First-principles data

formula, symmetry, case, theory, result, observed
ordered MgS0.5Se0.5, R-3m, -1% biaxial strain in the (0001) plane, HSE06, calculated band gap 2.84 eV, -
Sc3InY2N6, P3m1, -, r²SCAN, density 5.592 g/cm³; mean distance to the nearest neighbour 2.315 Å; lattice constant a 3.306 Å; lattice constant c 16.05 Å; mean distance from the Y site to its 6 nearest neighbours 2.385 Å, -
Mg4Pt3AuAl2, C2, -, optB88-vdW, volume 18.2 Å³ per atom, -
K2HgSnSe4, I-42m, -, r2SCANh, calculated band gap 2.52 eV, K2HgSnSe4 (tetragonal): band gap = 2.01 eV
CaNb2O6, C2/m, -1% biaxial strain in the (001) plane, r²SCAN, static dielectric constant 14.2, "unstrained CaNb2O6 (Pbcn): static permittivity = 22.8 (298 K, component 11, at 5-500 kHz)"
ZrPtGa5, P4/mmm, -, HSE03, calculated band gap 0.00 eV, -
Mg2CdSc6In3, C2/m, +1.2% biaxial strain in the (100) plane, PBEsol, lowest optical phonon at the zone centre (negative if imaginary) 49.04 cm⁻¹, -
AlBN2, P3m1, -, HLE17, calculated smallest direct gap 5.527 eV, -
YAgOTe, R-3m, -, MACE-MPA-0 (machine-learned potential), formation energy -1.79 eV per atom, -
BaSrAu2Sn, C2, -, HSE06, density of states within about 0.4 eV of the Fermi level 0.265 states/eV per atom; highest zone-centre vibration of the computed cell 118.2 cm⁻¹; energy of mixing from Ba2Au2Sn and Sr2Au2Sn in the Immm structure 9.631 meV/atom, -
La4Zn, I4/mmm, -, BLYP, density of states within about 0.4 eV of the Fermi level 1.475 states/eV per atom, -
Ga2Al2PAs3, Amm2, -, r²SCAN, calculated smallest direct gap 1.488 eV, -